a-InGaZnO4 model prepared by cooling at 3 K/ps, Zn atom (bonded to 4 O at 1.87 to 2.08 Å), quenched structure 5, no defects / HSE06 on r²SCAN geometries (remark: such values missed their lab check; a learned potential made the glass) / quadrupole coupling C_Q of ⁶⁷Zn: -28.8 MHz